Simulation summary

Compound, Space group, Case, Method, Remark, Result
orthorhombic TiSi₂, Fddd, "C54-type structure, setting with b < a < c, [100] tensile loading, remaining stresses relaxed to zero", PBEsol, the same calculation in r2SCAN missed its lab check, ideal tensile strength (first maximum of the true stress) 24.0 GPa
HCO/Ir(111) (methylcyclopentadienyl precoverage 1.9 nm⁻²), -, lateral cell area: 1.61 nm², rev-vdW-DF2, this method missed its lab check on clean surfaces, "formation energy referenced to gas-phase CH₄, H₂O and H₂ 1.23 eV"
exchange equilibrium [WO₄]^2- + H₂O₂ <=> [WO₃(O₂)]^2- + H₂O in aqueous medium, -, "ligand, in any protonation state: peroxide", r2SCAN-D4/SMD//B3LYP-D4 with no outer waters, "not checked against measurements, and ωB97M-V/SMD's mean absolute error on binding constants is 8.1 log units", decadic logarithm of Keq at 25 °C 4.3
low-density non-crystalline InGaZnO₄ (mass density 4.75 g/cm³), -, "O atom (bonded to 3 Ga at 1.85 to 1.93 Å), pristine structure from quench run 2", r2SCAN with semicore states, such values missed their lab check; a learned potential made the glass, ¹⁷O quadrupolar coupling constant C_Q 5.21 MHz